DFT results

Task: estimate the GGA-PBEsol result for marcasite-type ruthenium dinitride (+3% uniaxial strain along [001]).
Answer: theoretical Eg 0.00 eV